Calculated properties

Calculations on Sn at the Σ5 symmetric tilt grain boundary with [001] tilt axis and (310) GB plane in bcc Mo (one solute per 0.78 nm² of GB, occupying the Mo site that is most compressed) with r2SCAN (remark: this method missed its lab check) yield a segregation energy from substitutional solution in bulk molybdenum (negative when the solute is bound) of 0.06 eV.